First-principles data

| Formula | Case | Functional | Mean bond length from Ru to the ligand's ring N [Å] | Mean bond length from Ru to water [Å] | Number of hydrogen bonds donated to the outer waters | Number of hydrogen bonds accepted from the outer waters |
|---|---|---|---|---|---|---|
| aqueous [Ru(C$_{5}$H$_{5}$N)(H$_{2}$O)$_{5}$]³⁺ ion | octahedral, doublet, ligand bound by 1 ring N; ligand, in any protonation state: pyridine | B3LYP-D4/C-PCM with 12 explicit outer waters | 2.052 | 2.060 | 10 | 0.00 |
| aqueous [Ru(C$_{7}$H$_{6}$N$_{2}$)(H$_{2}$O)$_{5}$]³⁺ ion | octahedral, doublet, ligand bound by 1 ring N, protonated at ring N; ligand, in any protonation state: benzimidazole | B3LYP-D4/C-PCM with 12 explicit outer waters | 2.009 | 2.076 | 11 | 1 |